Computed values

When (N2Se2S)(CF3SO3) [P2_1/c, no. 14] is calculated with BSE on r2SCAN, the linear dichroism at the N 1s absorption edge is 10.85 Mb and the BSE core-exciton binding energy of the first N K-edge peak is 2.8 eV. We ran BSE on r2SCAN on PON [Cc] and found that its linear dichroism at the N 1s absorption edge is 2.77 Mb and its BSE core-exciton binding energy of the first N K-edge peak is 1.2 eV. We ran BSE on r2SCAN on CeMgSbN [P4/nmm] and found that its linear dichroism at the N 1s absorption edge is 0.85 Mb and its BSE core-exciton binding energy of the first N K-edge peak is -0.4 eV. When Ba3Sr3Sb2N2 [P63/mmc] is calculated with BSE on r2SCAN, the linear dichroism at the N 1s absorption edge is 0.56 Mb and the BSE core-exciton binding energy of the first N K-edge peak is -1.2 eV. We ran BSE on r2SCAN on α-Li3BN2 and found that its linear dichroism at the N 1s absorption edge is 4.64 Mb and its BSE core-exciton binding energy of the first N K-edge peak is 1.2 eV. When α-TiNBr [Pmmn] is calculated with BSE on r2SCAN, the linear dichroism at the N 1s absorption edge is 2.72 Mb and the BSE core-exciton binding energy of the first N K-edge peak is -0.5 eV.